Computed values

Within TASK on r²SCAN geometries, C-doped InAlP₂ (P4̅m2), 6.25% C_P, 1.4×10²¹ cm⁻³ (ordered alloy, periodic array of neutral dopants, at the undoped r2SCAN lattice, no spin-orbit coupling) (remark: the same calculation in HSE06 missed its lab check) is found to have a hole optical mass from rigid-band filling of the pure host to the same carrier concentration of 0.676 m₀ and an unscreened intraband plasma energy ħω_p of the dopant-free host with the Fermi level rigidly shifted to the same hole density of 1.67 eV.

Within B2GP-PLYP-D3(BJ)//ωB97X-D3(BJ), gaseous Cr(C2H4)(CO)5 (name: pentacarbonyl(ethylene)chromium) (remark: not checked against measurements; spin-contaminated) is found to have an adiabatic electron affinity (anion is a weakly bound complex of fragments) of 0.50 eV and a vertical detachment energy of the anion (weakly bound fragments) of 2.06 eV.

Within r²SCAN on HSE06 geometries, the Zr_Ga-Be_Ga complex in beta-Ga₂O₃ (charge +1, spin 1/2, on the Ga site with 4 O at a mean 1.84 Å and the Ga site with 6 O at a mean 2.00 Å, about C1 symmetry, nucleus: O with 1 Be at 1.60 Å and 2 Ga at 1.83 to 1.94 Å, 2.66 Å from the atom with the most spin) (remark: in a test radical the isotropic part was over 25% off the all-electron value) is found to have a ¹⁷O isotropic hyperfine coupling constant of -5.95 MHz and an anisotropic part b of the ¹⁷O hyperfine interaction (A∥ = a_iso + 2b) of -7.65 MHz.

Within r²SCAN with a full core hole, an O atom (neighbours Zn at 1.96 Å (which has 4 O), Zn at 2.01 Å (4 O), Zn at 2.04 Å (4 O), In at 2.17 Å (3 O); 2.91 Å from the defect) at an O vacancy (charge 0; the missing O was bonded to 2 In and 2 Zn; nearest metals In at 1.7 Å, Zn at 1.9 Å, Zn at 2.1 Å, In at 2.9 Å and Zn at 3.2 Å) in amorphous In-Zn mixed oxide with a molar In-to-Zn ratio of 1:5 (1 eV broadening, energy scale calibrated to ZnO's measured peak) (remark: such values missed their lab check; a learned potential made the glass; it may ionize in a larger cell) is found to have an onset energy of the oxygen K-edge NEXAFS spectrum at the 0.25 Mb level of 531.53 eV, an absorption-weighted mean photon energy ⟨E⟩ at the O K edge from 528 to 548 eV of 538.52 eV, an energy of the 1st of 3 peaks in the oxygen K-edge X-ray absorption spectrum of 534.7 eV, an E_peak (O K-edge XAS, 2nd of 3 peaks) of 537.1 eV and an O K-edge absorption peak energy (3rd of 3 peaks) of 546.7 eV.

The reaction NH2(surface) + HF(g) → F(surface) + NH3(g) on GaN(10-10), with one NH2 on each top Ga and one H on each top N, after replacing 2.0 NH2 per nm² by F (0.99 nm² cell) was studied in rev-vdW-DF2//r²SCAN+rVV10 (remark: not checked against measurements), where its ΔE_r averaged over coverage from 0 to this value equals -0.91 eV and its average reaction energy from 1.0 per nm² to this coverage equals -0.92 eV.

the reaction Ni(CH2CHCH2)(Cp)* → Ni(cyclo[CCHCHCHCH])(CH2CHCH2)* + H* on Si-terminated NiSi2(111) precovered with 5.2 CH2CHCH2 per nm² (1.15 nm² cell) was studied in rev-vdW-DF2 (remark: the layer has a lower arrangement that the search missed; the saddle has no imaginary mode on a rigid slab; the surface itself rearranges; counts from the reactant's rearranged layer; the search may have missed a lower arrangement of the layer; a lower path may have been missed), where its C–H distance in the transition state, breaking bond equals 2.23 Å, its net Bader charge on the adsorbate in the activated complex equals -0.69 e and its change in forward activation energy on including zero-point energy equals -0.16 eV.

Within r²SCAN, O trapped at a vacancy of Mo in MoP in P-6m2 (O next to 2 Mo and 4 P, including the vacancy's formation, O taken from O2 gas, removed Mo referred to the pure element) (remark: not checked against measurements) is found to have a solution energy without ZPE correction of 1.64 eV and a solution energy E_sol including zero-point energy of 1.67 eV.

An Ir_Ti center in rutile TiO₂ (charge +3, spin 1, about D2h symmetry, nucleus: O with 1 Ir at 1.89 Å and 2 Ti at 2.10 Å, 1.89 Å from the atom with the most spin, mean of 2 alike) was studied in HSE (remark: the ground state is unsure), where its ¹⁷O isotropic hyperfine coupling constant equals 8.67 MHz, its anisotropic part b of the ¹⁷O hyperfine interaction (A∥ = a_iso + 2b) equals 16.2 MHz, its nuclear quadrupole coupling constant of ¹⁷O equals 4.15 MHz, its asymmetry parameter η equals 0.89, its atomic spin population (Voronoi partitioning) equals -0.142 electrons and its site-projected net spin of s character (PAW sphere) equals -0.003 electrons.

Within rev-vdW-DF2, the reaction Ru(chd)(CO)3* → Ru(cyclo[CH2CHCHCHCHCH])(CO)3* + H* on Al-terminated RuAl(100) precovered with 1.9 CH3CH(CH2)CH3 per nm² (1.61 nm² cell, chd: 1,3-cyclohexadiene) (remark: this method missed its lab check on clean surfaces' barriers; any barrier to entering the layer is left out) is found to have an apparent activation barrier, referenced to the gas-phase reactant of -0.31 eV.

a layer of atomic O on the Ru(10-10) surface (10.1 O atoms/nm²) was studied in r²SCAN+rVV10 on rescaled rev-vdW-DF2 geometries (remark: the same calculation in rev-vdW-DF2 missed its lab check on pure metals), where its mean adsorption energy per adsorbed O atom with respect to gaseous H₂O minus H₂, negative = exothermic equals -0.19 eV.

Within PBEsol ΔSCF on r²SCAN+rVV10 geometries, a C atom (in C9H17N2Zr; bonded to 3 H and N; C-N 1.47 Å) of the adsorbed product of the step O-H* + ZrCp(NMe2)3 → O-Zr(C5H5)(NMe2)2* + HNMe2 on OH-terminated amorphous HfO₂ (6.7 OH nm⁻²) (coverage 0.84 per nm²) (remark: not checked against measurements; one small patch, and a learned potential made the glass; the product may have lower forms) is found to have a C 1s core-level shift relative to C bonded to 3 H and N in gas-phase ZrCp(NMe2)3 of -0.82 eV.

the Mo/o-Hf₀.₅Zr₀.₅O₂/Mo stack in short circuit ((001)-oriented Pca2_1 film, (110)-oriented metal) (8 cation planes thick, ordered alloy, bcc Mo strained to fit the film, abrupt single-domain model, polarization counted from cubic fluorite, with Ru in place of the metal of the electrode's first plane at its top interface, polarized away from the top interface) was studied in LDA on r²SCAN+rVV10 geometries (remark: the same calculation in HSE06 missed its lab check), where its electron barrier height for polarization directed away from the interface equals 1.57 eV, its φ_Bn at the interface where P points from the film into the electrode equals 1.20 eV, its p-type Schottky barrier with polarisation pointing away from the interface equals 2.40 eV and its hole barrier Φ_h at the interface with positive bound polarization charge equals 2.77 eV.

Within LAK on r²SCAN geometries, an O atom (bonded to 2 In and 2 Zn at 1.96 to 2.26 Å) in non-crystalline In–Ga–Zn oxide with [In]:[Ga]:[Zn] = 1:4:1 (defect-free, quenched sample 8) (remark: such values missed their lab check; a learned potential made the glass; the sign means little, as η is near 1) is found to have a ¹⁷O quadrupole coupling C_Q (eQV_zz/h) of 1.81 MHz.

A surface O atom (bonded to 3 Zr, and to Hf of the adsorbate; 1.1 Å below the adsorbate-free surface's top heavy atom; one of 2 alike) beside the adsorbed product of the step O-H* + O-Hf(NMe2)3* → (O)2Hf(NMe2)2* + HNMe2 (earlier: Hf(NMe2)4 binds at O-H and loses NMe2 as HNMe2) on hydroxylated monoclinic ZrO2(-111), with 4.5 bridging OH per nm² (coverage 0.75 per nm²) was studied in r²SCAN ΔSCF on r²SCAN+rVV10 geometries (remark: its lab check passed, but had no case like this; the product may have lower forms), where its O 1s binding energy (referenced to the vacuum level of the adsorbate-free surface, calibrated to one measured line) equals 534.25 eV, its O 1s CLS relative to the substrate component equals -0.41 eV, its O 1s initial-state shift vs. the substrate line equals -0.30 eV and its screening component of the substrate-referenced oxygen 1s binding-energy shift equals -0.11 eV.

gaseous Ti(CF3)4 (name: tetrakis(trifluoromethyl)titanium) was studied in ωB97M-V without VV10//ωB97X-D3(BJ) (remark: not checked against measurements), where its electronic contribution to the mean static polarizability equals 16.0 Å3.

aqueous Si-N bond cleavage of Si(NH₂)₂-NH in the Si(NH₂)₂NH(SiH₂NH) ring (silicon nitride cluster model) by HF with H₃O⁺ (3 further explicit waters, etchant at 1 mol/L, its parts already together, associative path) was studied in r²SCAN-D4/SMD//B3LYP-D4 (remark: this method missed its lab check; ωB97M-V's Si-N barriers are far below those from measured etch rates), where its largest free energy barrier at 25 °C measured from the reactants or any preceding on- or off-pathway minimum equals 14.5 kJ mol⁻¹ and its log10 of the Eyring rate constant per bond (s⁻¹) at 25 °C and 1 M preassociated etchant equals 10.3.

the reaction H2* → 2 H* on Ni-terminated δ-Ni2Si(100) (axes b < a < c) precovered with 2.9 PF3 per nm² (1.05 nm² cell) was studied in harmonic transition-state theory on optB88-vdW//rev-vdW-DF2 (remark: the same calculation in rev-vdW-DF2 missed its lab check on clean surfaces' barriers), where its decadic logarithm of the forward rate coefficient in s⁻¹ at 200 °C equals 9.3, its decadic logarithm of the forward rate coefficient in s⁻¹ at 300 °C equals 10.0, its decadic logarithm of the forward rate coefficient in s⁻¹ at 400 °C equals 10.5, its log10 of the reverse rate constant in s⁻¹ at 300 °C, per site at unit coverages equals 9.5 and its log10 of the reactive sticking probability at 300 °C, assuming no blocking by the layer equals -0.7.

Within HSE, the Siᵢ-Al_Si complex in c-Si (net spin 1 μB at charge +2 and 0 μB at charge +1) (remark: it has rearranged away from the named sites; such values missed their lab check) is found to have a PL FWHM (0 K, electron capture, initial charge +2) of 0.04 eV and a PL FWHM (0 K, hole capture, initial charge +1) of 0.05 eV.

Within r²SCAN on HSE06 geometries, a S_O center in ordered Hf₀.₅Zr₀.₅O₂ in Pc, No. 7 (polar orthorhombic phase, Hf and Zr in alternate (001) planes, charge -1, spin 1/2, on the O site with 1 Hf and 2 Zr at a mean 2.11 Å, about C1 symmetry, nucleus: S with 2 Zr at 2.37 to 2.41 Å, 2 Hf at 2.47 to 3.00 Å and 2 O at 2.62 to 2.72 Å, part of the defect, 2.37 Å from the atom with the most spin) is found to have a ³³S NQCC of -7.17 MHz and an atomic spin population (Voronoi partitioning) of 0.011 electrons.

A Ti atom (in C6H18N3Ti; bonded to 3 N, and to O of the surface) of the adsorbed product of the step O-H* + Ti(NMe2)4 → O-Ti(NMe2)3* + HNMe2 on dimerized (100) face of Si₀.₅Ge₀.₅, each dimer carrying OH on its silicon atom and H on its germanium atom, with the OH groups zigzagging from side to side along the row (coverage 0.82 per nm²) was studied in HSE06 ΔSCF on r²SCAN+rVV10 geometries (remark: its lab check passed, but had no case like this; one random arrangement of the alloy; its calibration, in a metal, may not carry over; the product may have lower forms; less sure, as electrons probably drifted into a level that the hole pulls down; less sure for a transition metal in a compound), where its Ti 2p3/2 binding energy (referenced to the vacuum level of the adsorbate-free surface, calibrated to one measured line) equals 460.14 eV.

B on Si's site next to a vacancy of O in HfSiO4 in I41/amd (charge 0, Cs symmetry, local vibrational mode: the highest of 2) was studied in r²SCAN (remark: its lab check passed, but had no case like this), where its change in harmonic wavenumber when the defect's boron-11 atom is replaced by boron-10 equals 42.1 cm-1 and its Δω_harm (¹⁶O → ¹⁸O at an O site 1.39 Å from the defect B) equals -8.6 cm-1.

Within PBEsol on HSE06 geometries, a Co_La center in hexagonal La₂O₃ in P-3m1, No. 164 (charge 0, spin 2, about Cs symmetry, nucleus: La with 7 O at 2.36 to 2.73 Å, 3.9 Å from the atom with the most spin, mean of 2 alike) (remark: hardly checked against measurements for such a metal; the isotropic part lacks core polarization) is found to have an isotropic hyperfine constant a_iso of ¹³⁹La of 4.72 MHz and a ¹³⁹La dipolar hyperfine term A_dip (A∥ = A_iso + 2A_dip) of 1.00 MHz.

Within HSE06-D3(BJ)//r²SCAN+rVV10, the ligand transfer F* + AlCl(CH3)2 → CH3* + AlFCl(CH3), which hands CH3 to the added Ga atom (originally bonded to 6 F) on GaF3(01-12) with one added GaF3 unit (2.01 nm² cell) (remark: not checked against measurements) is found to have a pre-reaction adsorption energy, negative for a bound state of -2.21 eV, an overall reaction energy, separated reactants to separated products of -1.47 eV, a reaction energy before product desorption, relative to the separated reactants of -1.60 eV and an energy of the desorbed gaseous product relative to its adsorbed state of 0.13 eV.

A defect pair of interstitial H and vanadium substituting for Si in 4H-SiC (4H polytype, charge -2, spin 1, on the quasi-cubic site of Si, about Cs symmetry, nucleus: Si with 4 C at 1.83 to 1.93 Å and 1 H at 1.87 Å, 2.94 Å from the atom with the most spin, mean of 2 alike) was studied in r²SCAN on HSE06 geometries (remark: the isotropic part lacks core polarization), where its ²⁹Si isotropic hyperfine coupling constant equals -21.1 MHz and its ²⁹Si anisotropic hyperfine parameter b (with A∥ = a + 2b) equals -0.82 MHz.

Within rev-vdW-DF2, HCOOH adsorbed on bare Pt(111) (coverage 0.94 per nm², intact) is found to have a length of the shortest adsorbate-to-surface O-Pt bond of 2.21 Å.

Within rev-vdW-DF2, a bilayer of H-WSTe (Te-W-S from the bottom) on H-WSTe (S-W-Te from the bottom) midway between AbA BcB and AbA CaC stacking (sites lettered from the bottom, anions in capitals) (remark: not checked against measurements; sensitive to the choice of valence shells) is found to have a stacking energy relative to AbA BcB of 14.90 meV per unit cell and a d_int (distance between the layers' facing atomic planes) of 3.716 Å.

polar orthorhombic Hf₀.₅Zr₀.₅O₂ (No. 29) with 3.12% of the anions replaced by N and 1.56% of the O sites vacant to balance charge ((111) film at 0% biaxial strain, one quasi-random Hf16Zr16O61N2 cell) was studied in r²SCAN+rVV10, where its effective number of nearest neighbors of N equals 3.8 and its average bond distance of N to its bonded neighbors equals 2.131 Å.

an individual F atom on a defect-free, free-standing trigonal prismatic (1H) MoS₂ monolayer was studied in rev-vdW-DF2 on r²SCAN+rVV10 geometries (remark: r2SCAN+rVV10 missed the one such barrier measured; bonds of the sheet break open; partly strain, at r2SCAN+rVV10's lattice constant), where its saddle-point energy for passage through the sheet relative to the isolated atom equals 1.40 eV and its saddle-point energy for passage through the sheet, referenced to ½ F₂ equals 2.58 eV.

Within ωB97X-D3(BJ), gaseous As(NEt2)2(OH) (name: bis(diethylamino)(hydroxy)arsine) is found to have a zero point energy (ZPE) of 8.036 eV.

nitrogen on the oxygen site near the interface of a-HfO₂ on a-InGa₃Zn₂O₈ (0.6 Å into the amorphous InGa3Zn2O8 from interface 1) was studied in r²SCAN (remark: one site in one model; the glass itself may hold the carrier; includes a wider rearrangement of the stack; the same calculation in HSE06 missed its lab check), where its trap energy E_T − E_V for the +3/+2 transition, with respect to the a-InGa₃Zn₂O₈ valence band equals 1.37 eV.

Within optB88-vdW//rev-vdW-DF2, the reaction CoH(PF3)4(g) + 1/2 H2O2(g) → Co(s) + 4 PF3(g) + H2O(g) (remark: this method missed its lab check, putting depositions too far uphill) is found to have an electronic energy of reaction of 0.34 eV, a thermodynamic driving force as ΔG of reaction at 200 °C, each gas at 1 bar of -2.55 eV, a thermodynamic driving force as ΔG of reaction at 300 °C, each gas at 1 bar of -3.11 eV and a thermodynamic driving force as ΔG of reaction at 400 °C, each gas at 1 bar of -3.65 eV.

Within HSE06 on r²SCAN geometries, an O atom (bonded to 2 In and 1 Ga; 2.74 Å from the defect) at an O vacancy (charge +2; the missing O was bonded to 2 In and 1 Zn; nearest metals Zn at 2.4 Å, Zn at 2.6 Å, In at 2.7 Å, In at 3.0 Å and In at 3.1 Å) in non-crystalline In–Ga–Zn oxide with [In]:[Ga]:[Zn] = 2:1:3 (remark: such values missed their lab check; a learned potential made the glass; the sign means little, as η is near 1) is found to have a ¹⁷O quadrupole coupling C_Q (eQV_zz/h) of 5.16 MHz.